We ran DFT (r2SCAN) on IrZn6 (space group Fm-3m) and found that its calculated band gap Eg is 0.00 eV.
When Ga2PbI6 (space group R3, rhombohedral) is calculated with hybrid DFT (HSE06), the calculated band gap Eg is 2.88 eV.
We ran hybrid DFT (HSE06) on quartz-type BPO4 and found that its calculated band gap Eg is 9.35 eV.
When RuHfBaO6 (space group P312, trigonal) is calculated with DFT (r2SCAN), the calculated band gap Eg is 0.05 eV.
When HgCsAsS3 (space group P2_1/c, monoclinic) is calculated with hybrid DFT (HSE06), the calculated band gap Eg is 2.86 eV.
When SrNp2N4 (space group I41/amd) is calculated with hybrid DFT (HSE06), the calculated band gap Eg is 2.38 eV.
When C9H12O8Zn (space group P-1, triclinic) is calculated with r²SCAN+rVV10, the calculated band gap Eg is 2.84 eV.
We ran hybrid DFT (HSE06) on DyAgSe2 (space group P212121) (remark: 4f levels left out) and found that its calculated band gap Eg is 2.01 eV.
When VHg3S2F6 (space group C2/m, monoclinic) is calculated with hybrid DFT (HSE06), the calculated band gap Eg is 3.06 eV.
When PbPdCe (space group P-62m, hexagonal) is calculated with hybrid DFT (HSE06), the calculated band gap Eg is 0.00 eV.
We ran DFT (r2SCAN) on ZnPtC4N4 (space group P4_2/mcm, tetragonal) and found that its calculated band gap Eg is 4.46 eV.
We ran DFT (r2SCAN) on V5Cs3O14 (space group P31m, trigonal) and found that its calculated band gap Eg is 2.40 eV.
We ran hybrid DFT (HSE06) on K2Sc2ZrTe6 (space group C2/m) and found that its calculated band gap Eg is 1.00 eV.
When RaThBi2 (space group R-3m) is calculated with hybrid DFT (HSE06), the calculated band gap Eg is 0.27 eV.
We ran hybrid DFT (HSE06) on CrBaRbF6 (space group Imma, orthorhombic) and found that its calculated band gap Eg is 4.67 eV.
When Ac2PmK3S6 (space group C2/m, monoclinic) is calculated with hybrid DFT (HSE06) (remark: 4f levels left out), the calculated band gap Eg is 3.52 eV.
We ran hybrid DFT (HSE06) on Li2TeCl6 (space group P-31m, trigonal) and found that its calculated band gap Eg is 3.43 eV.
We ran GW (G0W0@r²SCAN) on GeAsSe (space group C2/m, monoclinic) and found that its calculated band gap Eg is 1.27 eV.
We ran r²SCAN+rVV10 on La4AsTe2Se (space group P2/m) and found that its calculated band gap Eg is 0.00 eV.
We ran hybrid DFT (HSE06) on LiHCO3 (space group P-1) and found that its calculated band gap Eg is 7.40 eV.
We ran DFT (r2SCAN) on Ta4Cr2C3As3 (space group C2/c) and found that its calculated band gap Eg is 0.00 eV.
When LiZn4P3 (space group R-3m) is calculated with hybrid DFT (HSE06), the calculated band gap Eg is 1.14 eV.
When Sn2PtMg (space group Cmcm, orthorhombic) is calculated with DFT (r2SCAN), the calculated band gap Eg is 0.00 eV.
When PdNi2Ge (space group P4/mmm, tetragonal) is calculated with hybrid DFT (HSE06), the calculated band gap Eg is 0.00 eV.